Computed values

| compound | symmetry | case | method | remark | result |
|---|---|---|---|---|---|
| (0001)-cut slab of B4 (wurtzite, P63mc) ZnO with 6 cationic layers and vacuum on both sides | - | cell: 2×2, cell area: 36 Å², adsorbates per cell: 3 × (F⁻ on positive face + H⁺ on negative face) | LDA on r2SCAN+rVV10 geometries | not checked against measurements; unsure, as the film's gap is nearly or fully closed in r2SCAN+rVV10; includes the effect of the field from its faces' net charge; the bare film is only metastable | reaction energy ΔE per +/− charge pair deposited on the surfaces of the adsorbate-free slab, with HF as reactant (negative if downhill) -1.594 eV |
| Al_Si near the interface of the Si₃N₄-capped polar faces of Al₀.₂₅Ga₀.₇₅N | - | 1.7 Å into the a-Si₃N₄ layer from interface 1 with the (0001) metal face of Al₀.₂₅Ga₀.₇₅N, bonded to 4 N | hybrid DFT (HSE06) | one site in one model; one charge is only metastable; the glass itself may hold the carrier; involves a charge at which the stack's own anions bond to each other; this method missed its lab check; includes rebonding | mass-weighted atomic displacement on charge capture or emission, ΔQ (+1/0) 6.2 amu^½ Å |
| A-type lanthana | - | Ni-for-La substitution, charge 0, spin 3/2, about C3v symmetry, nucleus: La with 7 O at 2.34 to 2.74 Å, 3.34 Å from the atom with the most spin, mean of 3 alike | hybrid DFT (HSE06) | - | spin density integrated over the atom's Voronoi cell -0.002 electrons; d-projected spin magnetization within the atom's PAW sphere -0.002 electrons |
| cubic diamond (carbon) | - | substitutional Ag impurity, charge +2, spin 1/2, about C3v symmetry, nucleus: C with 4 C at 1.52 to 1.55 Å, 2.25 Å from the atom with the most spin, mean of 3 alike | r2SCAN on HSE06 geometries | in a test radical the isotropic part was over 25% off the all-electron value | isotropic HFCC for ¹³C 38.9 MHz; anisotropic ¹³C HFC A_aniso (A∥ = A_iso + 2A_aniso) 5.46 MHz |
| Fd-3m diamond doped to a level of 1.4×10²¹/cm³ by replacing 0.781% of its C with Sn | - | neutral dopants in a periodic supercell, undoped r2SCAN lattice parameters, without SOC | TASK on r2SCAN geometries | the same calculation in HSE06 missed its lab check | theoretical Eg(doped) − Eg(undoped), taken between host-like band edges -0.391 eV |
| O vacancy with added H near the interface of orthorhombic Hf₀.₅Zr₀.₅O₂(100) on amorphous SiO₂ | - | 1.8 Å from interface 2, on the orthorhombic Hf₀.₅Zr₀.₅O₂ side | DFT (r2SCAN) | one site in one model; a metastable level in HSE06; the passivant doesn't stay bonded at the defect; its depth differs with its charge; the same calculation in HSE06 missed its lab check | ε(+3/+2) − E_VBM (orthorhombic Hf₀.₅Zr₀.₅O₂) 2.81 eV; ε(+2/+1) − E_VBM (orthorhombic Hf₀.₅Zr₀.₅O₂) 1.72 eV |
| nickel | Fm-3m | B–vacancy complex, ferromagnetic, B coordinated by 8 Ni, including the vacancy formation energy, referenced to B₂H₆ with H₂ released | r2SCAN on rescaled RPBE geometries | not checked against measurements; this functional tends to overestimate metals' moments | solution energy without ZPE correction 1.10 eV; solution energy including RPBE zero-point energy 0.70 eV |
| AlN(10-10) passivated with one NH₂ group on every outermost Al and one H atom on every outermost N | - | band of the Al-N stretch of NH2 bonded to Al (2 modes per cell) at the reacting site after the step N-H* + Hf(NMe2)4 → N-Hf(NMe2)3* + HNMe2, 0.9 nm² surface cell | DFT (PBEsol) | not checked against measurements; the product may have lower forms | IR intensity per cell with the field normal to the surface 21 km/mol |
| a Si dangling bond (backed by two Si and one O) near the interface of HfSiO4 on Si(001) | - | 0.6 Å into the Si from interface 2, the lower (001) face of Si against HfSiO4, total charge 0, reaction: Si-H + HF → Si-F + H2 | HSE06 + transition-state theory with a kT/h prefactor | one path at one site in one model; an end point may not be fully relaxed; more than one step, with one saddle converged; HSE06 and r2SCAN have different tops; not checked against measurements | log10(k_reverse [s⁻¹]) at 125 °C, incl. ZPE -8.0; log10(k_reverse [s⁻¹]) at 400 °C, incl. ZPE 0.7 |
| amorphous In-Zn-O with In:Zn = 1:2 | - | O atom (bonded to 2 In and 2 Zn; 2.48 Å from the defect) at an O vacancy holding one H (charge -1; as H on metal; the missing O was bonded to 1 In and 3 Zn; nearest metals Zn at 1.9 Å, Zn at 2.1 Å, In at 2.3 Å, Zn at 2.4 Å and Zn at 2.8 Å) | DFT (r2SCAN) | not checked against measurements; a learned potential made the glass; it may ionize in a larger cell; metals trap two of the electrons, and in HSE06 such forms are almost never as stable as charge +1; without the cell's charged background, about 0.2 eV higher per unit of positive charge; with the core hole its sign may differ | O 1s XPS binding energy shift (initial-state approximation) referenced to the mean of all O sites in the defect-free film 0.52 eV; change in the atom's initial-state O 1s binding energy on introducing the defect 0.32 eV |
| amorphous phase of In-Ga-Zn-O with 1:1:2 cation stoichiometry | - | O atom (bonded to 4 Zn; 3.64 Å from the defect) at an O vacancy holding one H (charge -1; as H on metal; the missing O was bonded to 1 In, 1 Ga and 2 Zn; nearest metals In at 1.6 Å, Ga at 1.6 Å, Zn at 2.5 Å, Ga at 2.9 Å and Zn at 2.9 Å) | DFT (r2SCAN) | not checked against measurements; a learned potential made the glass; metals trap two of the electrons, and in HSE06 such forms are almost never as stable as charge +1; without the cell's charged background, about 0.2 eV higher per unit of positive charge; with the core hole its sign may differ | O 1s XPS binding energy shift (initial-state approximation) referenced to the mean of all O sites in the defect-free film 0.35 eV; change in the atom's initial-state O 1s binding energy on introducing the defect 0.06 eV |
| alpha-aluminum oxide | R-3c | pair made of a Hf-for-Al substitution and a Si-for-Al substitution, charge -1, spin 1/2, about C3 symmetry, nucleus: Al with 6 O at 1.78 to 1.99 Å, 3.0 Å from the atom with the most spin, mean of 3 alike | r2SCAN on HSE06 geometries | this charge is never the stable one | ²⁷Al quadrupolar coupling constant -5.36 MHz; spin density integrated over the atom's Voronoi cell 0.003 electrons |
| gas-phase dissociative ionization e⁻ + Ti(NMe2)2(OH)2 → Ti(NMe2)(OH)2 + NMe2⁺ (rearranged) + 2 e⁻ | - | - | PBE0-D3(BJ)//ωB97X-D3(BJ) | not checked against measurements | thermodynamic energy threshold E_thr at 0 K 8.85 eV |
| silicon | - | pair made of a substitutional S impurity and a H interstitial defect, charge 0, spin 1/2, about C3v symmetry, nucleus: Si with 4 Si at 2.36 to 2.37 Å, 5.91 Å from the atom with the most spin, mean of 6 alike | DD-PBE0 on HSE06 geometries | the cell is far too small for this state | spin density integrated over the atom's Voronoi cell 0.009 electrons |
| sinoite (disilicon dinitride oxide) | - | pair made of a C-for-N substitution and a C-for-N substitution, charge -1, spin 1/2, about C1 symmetry, nucleus: Si with 1 O at 1.64 Å, 1 N at 1.75 Å and 2 C at 1.75 to 1.80 Å, 1.8 Å from the atom with the most spin | hybrid DFT (HSE06) | the isotropic part lacks core polarization | smallest-magnitude principal value of the ²⁹Si hyperfine tensor 34.8 MHz; ²⁹Si hyperfine parameter A2 (principal values ordered by magnitude) 36.2 MHz; ²⁹Si principal hyperfine coupling constant of largest magnitude 37.2 MHz |
| IGZO | P2/m | pair made of a Ga-on-Zn antisite defect and an In vacancy defect, with an ordered cation distribution, In sublattice site surrounded by 6 O at 2.19 Å on average, net spin moment 2 μB when the charge is +2 and 1 μB when it is +1 | HSE06 + one-dimensional multiphonon theory | the same atoms are lower as another defect; from an extrapolated curve; other routes probably dominate; such values missed their lab check badly, and real capture can be far faster | direct multiphonon-emission cross section for conduction-band electron capture at 300 K, q = +2 7.1e-18 cm²; direct multiphonon-emission cross section for conduction-band electron capture at 150 K, q = +2 9.2e-19 cm²; direct multiphonon-emission cross section for conduction-band electron capture at 450 K, q = +2 3.7e-17 cm²; electron capture coefficient Cn at 300 K by direct multiphonon capture, initial charge state +2 1.7e-10 cm³/s; activation energy of the electron capture cross-section near 300 K, charge state +2 0.10 eV |